tantalum(IV) sulfide in #166, substitutional Mn impurity at the Ta site, 1 in 8 by r2SCAN+rVV10 → substitution energy 1.08 eV